Simulation summary

Compound  Functional  Remark  Jump rate per path along the easiest diffusion direction at 400 °C [s⁻¹]
single nickel atom on the (111) face of rhodium  transition-state theory on PBEsol  the same calculation in r2SCAN+rVV10 missed its lab check on barriers; only a scale, as the barrier is under 3 kT  1.9e+11